Calculated properties

r2SCAN gives Bi$_{2}$LaO$_{4}$Cl (P4/mmm) (+0.75% shear, axes [110] and [001]) (remark: without LO-TO splitting) a top optical phonon of 517 cm-1.

PET-MAD-S 1.6 (machine-learned potential) predicts that ordered Al$_{0.5}$In$_{0.5}$N (R-3m) has an elastic constant C44 of 126.3 GPa, a Poisson's ratio (Hill average) of 0.253, a longitudinal speed of sound in a polycrystal of 7.695 km/s, a transverse speed of sound in a polycrystal of 4.428 km/s and an elastic Debye temperature of 671.3 K.

PBEsol predicts that Mg$_{2}$Ag$_{2}$CS (P4mm) (remark: without LO-TO splitting) has a top optical phonon of 569 cm-1.

PBEsol gives Ti$_{6}$C$_{5}$N (P-3m1) a volume of 10 Å³/atom.

PBE predicts that RbC$_{8}$ (Fddd) (+2.4% uniaxial deformation along [010]) has a volume of 14 Å³/atom.

PBE0@PBE predicts that ZnPbSe$_{2}$ (P3m1) (at a pressure of 1 GPa) has a theoretical smallest direct gap of 2.519 eV.

PBE predicts that SiNbO4 (R-3m) has a density of 5.475 g/cm³, a mean distance to the nearest neighbour of 1.934 Å, a lattice constant a of 3.549 Å, a lattice constant c of 15.43 Å and a mean distance from the Si site to its 8 nearest neighbours of 2.044 Å.

MACE-MPA-0 (machine-learned potential) gives MoTiN$_{2}$ (P-6m2) (remark: without LO-TO splitting) a top optical phonon of 470 cm-1.